Computed values

Within PET-MAD-S 1.6 (machine-learned potential), S2Se2Sr5Te in Cm, No. 8 is found to have a B_0 of 45 GPa.